Computed values

With harmonic transition-state theory on rev-vdW-DF2, we obtain for the surface reaction CH₂CO_ads → CH₂_ads + CO_ads over Ru(101̄5) (remark: this method missed its lab check on barriers; the saddle is mainly another motion than the bond's breaking) a log10(kf/s⁻¹) at 200 °C of 6.3, a log10(kf/s⁻¹) at 300 °C of 7.7, a log10(kf/s⁻¹) at 400 °C of 8.6, a common logarithm of the rate constant of the back reaction in s⁻¹ per site, at 300 °C and unit coverages of 1.3 and a log10 of the fraction of gas-phase collisions with the surface that lead to reaction at 300 °C of 0.0.
With harmonic transition-state theory on RPBE//rev-vdW-DF2, we obtain for the decomposition of surface-bound MoO(OH)Cl₂ to surface-bound MoO₂Cl₂ and hydrogen adatom on Mo(321) a log10(kf/s⁻¹) at 200 °C of 4.9, a log10(kf/s⁻¹) at 300 °C of 6.3, a log10(kf/s⁻¹) at 400 °C of 7.3 and a common logarithm of the rate constant of the back reaction in s⁻¹ per site, at 300 °C and unit coverages of -1.1.